DFT results

We ran PBEsol ΔSCF on r2SCAN+rVV10 geometries on a surface O atom (bonded to 2 H and Hf; donating an H bond to Cl, donating an H bond to O; 0.1 Å below the adsorbate-free surface's top heavy atom) beside intact adsorbed SiCl2 on OH-terminated amorphous HfO2 (6.7 OH nm⁻²) (coverage = 0.84/nm2) (remark: its lab check passed, but had no case like this; one small patch, and a learned potential made the glass; a bond of the surface opens) and found that its binding energy Eb of the oxygen 1s level with respect to the vacuum level of the surface without adsorbates (calibrated to one measured line) is 537.71 eV and its O 1s relative binding energy (substrate line set to zero) is 3.19 eV.

We ran HSE06 ΔSCF on r2SCAN+rVV10 geometries on an O atom (in CrHO3; bonded to Cr; one of 2 alike) of the adsorbed product of the step O-CrO2Cl* + H2O → O-CrO2(OH)* + HCl (earlier: CrO2Cl2 binds at O-H and loses Cl as HCl) on α-cristobalite SiO2(101) with 4.9 single silanols per nm² (coverage 0.61 per nm²) (remark: its lab check passed, but had no case like this; the product may have lower forms; less sure, as electrons probably drifted into a level that the hole pulls down) and found that its binding energy Eb of the oxygen 1s level with respect to the vacuum level of the surface without adsorbates (calibrated to one measured line) is 537.41 eV and its O 1s relative binding energy (substrate line set to zero) is -0.54 eV.

When an O atom (bonded to C and Hf; O-C 1.43 Å, O-Hf 1.97 Å; one of 2 alike) of intact adsorbed Hf(OtBu)4 on OH-terminated amorphous Al2O3 (7.2 OH nm⁻²) (coverage = 0.45/nm2) is calculated with PBEsol ΔSCF on r2SCAN+rVV10 geometries (remark: its lab check passed, but had no case like this; one small patch, and a learned potential made the glass; the surface is metastable, as it has a lower form; partly dissociated, with a bond stretched by over 18%; a bond of the surface opens), the binding energy Eb of the oxygen 1s level with respect to the vacuum level of the surface without adsorbates (calibrated to one measured line) is 535.54 eV and the O 1s relative binding energy (substrate line set to zero) is -0.51 eV.